Simulation summary

formula & space group & case & method & result \\
\hline
fluorite-type SrCl2 & Fm-3m & -1.5% biaxial strain in the (001) plane & LDA & elastic strain energy 3.457 meV per atom; mean in-plane stress σ$_∥$ (positive = tensile) -1.436 GPa \\
orthorhombic TaCo$_5$ & Cmmm, no. 65 & - & PBEsol & wavenumber of the lowest-lying optical phonon at the Brillouin zone centre (negative if imaginary) 134.6 cm-1 \\